DFT results

Formula & Space group & Case & Functional & Remark & Result \\
\hline
reaction CH3CH* + O* → CH3C* + OH* on the Pt(111) surface & - & - & harmonic transition-state theory on optB88-vdW//rev-vdW-DF2 & the same calculation in rev-vdW-DF2 missed its lab check on barriers; the path may rise further; only an estimate, as no saddle converged & log10 of the forward rate constant in s⁻¹ (200 °C, per site at unit coverages) 1.1; log10 of the forward rate constant in s⁻¹ (300 °C, per site at unit coverages) 3.1; log10 of the forward rate constant in s⁻¹ (400 °C, per site at unit coverages) 4.5; log10 of the backward rate constant in s⁻¹ (300 °C, per site at unit coverages) -3.7 \\
amorphous InGaZnO4 surface model (OH coverage = 6.9 nm⁻²) & - & band of the wag of SiH2 bonded to two O (one mode per cell) at the reacting site after the step O-SiH2(NHtBu)* + H2O → O-SiH2(OH)* + tBuNH2 (earlier: SiH2(NHtBu)2 binds at O-H and loses NHtBu as tBuNH2), 1.2 nm² cell & DFT (PBEsol) & not checked against measurements; one small patch, and a learned potential made the glass; the product may have lower forms; rough, from few k-points & infrared intensity (per cell, summed over both in-plane directions) 210 km/mol \\
a-Ga-Zn-O (cation ratio Ga:Zn = 1:2) & - & O atom (bonded to 4 Zn at 1.95 to 2.01 Å), defect-free, quenched sample 6 & HSE06 on r2SCAN geometries & such values missed their lab check; a learned potential made the glass & quadrupole coupling C_Q of ¹⁷O 2.93 MHz \\
gas-phase abstraction Mo(PhMe)2 + OH → Mo(cyclo[C(CH2)CHCHCHCHCH])(PhMe) + H2O & - & - & transition-state theory with Eckart tunneling on ωB97M-V//ωB97X-D3(BJ) & not checked against measurements; in ωB97M-V at 300 °C it's limited by collisions, so only an upper bound; overstated, as the saddle lies below the reactants & log10 of the rate constant in cm³ molecule⁻¹ s⁻¹ (100 °C, high-pressure limit) -9.3; log10 of the rate constant in cm³ molecule⁻¹ s⁻¹ (200 °C, high-pressure limit) -9.2; log10 of the rate constant in cm³ molecule⁻¹ s⁻¹ (300 °C, high-pressure limit) -9.2; log10 of the rate constant in cm³ molecule⁻¹ s⁻¹ (400 °C, high-pressure limit) -9.1 \\
transition state in the aqueous cleavage of the Hf-O bond of Hf(OH)3-OAl(OH)2(H2O) (a cluster model of doped or mixed HfO2) by OH⁻ & - & 3 further explicit waters, etchant at 1 mol/L, hydrolysis; at this point: Hf-O breaks & ωB97M-V/SMD//B3LYP-D4 & - & Hf-O Wiberg bond order (bond to the leaving group) 0.13 \\
zinc blende gallium arsenide & F-43m & As-Sn pair (As_Ga–Sn_Ga), charge +1, atom: Sn with 4 As at 2.57 to 2.61 Å, part of the defect & r2SCAN meta-GGA & - & Bader charge of Sn (ground state) 0.80 e \\
diamond-cubic germanium & - & C-N pair (C_Ge–N_Ge), at the measured lattice, charge 0, spin 1/2, about C3v symmetry, nucleus: N with 3 Ge at 1.94 to 1.95 Å, part of the defect, 3.61 Å from the atom with the most spin & HSE06 hybrid DFT & - & isotropic ¹⁴N hyperfine coupling a 3.91 MHz; axial ¹⁴N hyperfine coupling b (A∥ = a + 2b) 0.31 MHz; quadrupole coupling eQVzz/h of ¹⁴N -4.71 MHz; field-gradient asymmetry η 0.00; net spin on the atom (in its Voronoi cell) 0.009 electrons; net s spin on the atom (in its PAW sphere) 0.001 electrons \\
wurtzite aluminum nitride & - & Al self-interstitial (Al_i), net spin 0 μB at charge +3 and 1 μB at charge +2, in a metastable form at charge +2 & HSE06 hybrid DFT & one charge is never the lowest (negative U); one vibration describes it poorly; such barriers missed their lab check, and real ones can be far lower & classical capture barrier from the configuration-coordinate curves (hole capture at charge +2) 2.36 eV \\
2H-phase WSe2 (P63/mmc) with 1% Sb-for-Se substitution (dopant concentration 3.2×10²⁰ cm⁻³) & - & bulk layered crystal, periodic array of neutral dopants, at the undoped r2SCAN+rVV10 lattice, no spin-orbit coupling & LAK on r2SCAN+rVV10 geometries & the same calculation in HSE06 missed its lab check; the sampled k-points may miss some valleys & optical effective mass of the holes 0.883 m_e; unscreened plasma energy 0.709 eV \\
cubic indium oxide & - & Hg dopant on an In site (Hg_In), on the In site with 6 O neighbours at a mean 2.19 Å, net spin 0 μB at charge +1 and 1 μB at charge 0 & r2SCAN meta-GGA & such barriers missed their lab check, and real ones can be far lower & classical capture barrier from the configuration-coordinate curves (electron capture at charge +1) 0.06 eV; Marcus capture barrier (electron capture at charge +1) 0.15 eV \\
tetragonal strontium titanate & I4/mcm & Pd dopant on a Ti site (Pd_Ti), charge -1, spin 1/2, about C1 symmetry, nucleus: Ti with 6 O at 1.80 to 2.06 Å, 3.91 Å from the atom with the most spin & r2SCAN on HSE06 geometries & not checked against measurements; some of the distortion may be the host's own & quadrupole coupling eQVzz/h of ⁴⁷Ti -25.9 MHz \\
missing oxygen atom with 2 added fluorine atoms near the Si(001)/Si4O5N2 interface & - & 0.6 Å into the Si from interface 2 & HSE06 hybrid DFT & one site in one model; a nearby site is lower; a lower state of another sort isn't counted; not checked against measurements & binding energy (positive if bound) relative to 2 separate atoms of interstitial F 5.3 Å into the Si (Fermi level at the VBM of Si) 2.09 eV; binding energy (positive if bound) relative to 2 separate atoms of interstitial F 5.3 Å into the Si (Fermi level at mid-gap of Si) 3.21 eV; binding energy (positive if bound) relative to 2 separate atoms of interstitial F 5.3 Å into the Si (Fermi level at the CBM of Si) 3.50 eV \\
amorphous 1:2:1 indium-gallium-zinc oxide & - & O atom (bonded to 2 In and 1 Ga; 2.66 Å from the defect) at interstitial H (charge -1; as H on metal; nearest metals Ga at 1.6 Å, Ga at 1.8 Å, Ga at 2.8 Å, In at 3.0 Å and Ga at 3.2 Å) & r2SCAN meta-GGA & such values missed their lab check; a learned potential made the glass; usually not the lowest form at this charge & quadrupole coupling C_Q of ¹⁷O 3.80 MHz; field-gradient asymmetry η 0.28 \\
the reaction Ru(Me-amd)2(CO)2* → Ru(Me-amd)(CO)2* + Me-amd* on Al-terminated RuAl(100) precovered with 22.3 Ru per nm² & - & 1.61 nm² cell, Me-amd: N,N'-dimethylacetamidinate & harmonic transition-state theory on r2SCAN+rVV10//rev-vdW-DF2 & the same calculation in rev-vdW-DF2 missed its lab check on clean surfaces' barriers; the surface itself rearranges; may include the slab's own magnetism; the layer rearranges into a higher form than its reference, and a lower one may exist; the search may have missed a lower arrangement of the layer; no saddle, as the path falls straight to the products; may be too fast, as any rise to the separated fragments isn't counted & log10 of the reaction probability per collision from the gas (300 °C) 0.0 \\
anatase TiO2(001) hydroxylated to 4.7 terminal OH groups/nm² & - & surface Ti atom (bonded to 5 O, and to Cl of the adsorbate; 1.6 Å below the adsorbate-free surface's top heavy atom; one of 2 alike) beside intact adsorbed TiCl4, coverage 0.78 per nm² & PBEsol ΔSCF on r2SCAN+rVV10 geometries & its lab check passed, but had no case like this; the real surface's full reconstruction is left out; a bond of the surface opens; less sure for a transition metal in a compound & core-level Ti 2p3/2 binding-energy shift (relative to the substrate's own line) -0.14 eV \\
baddeleyite-type hafnium oxide & - & Al-Lu pair (Al_Hf–Lu_Hf), charge -1, spin 1/2, about C1 symmetry, nucleus: Hf with 7 O at 2.03 to 2.28 Å, 3.72 Å from the atom with the most spin & HSE06 hybrid DFT & this charge is never the stable one; the isotropic part lacks core polarization & isotropic ¹⁷⁷Hf hyperfine coupling a -3.81 MHz; axial ¹⁷⁷Hf hyperfine coupling b (A∥ = a + 2b) 1.04 MHz \\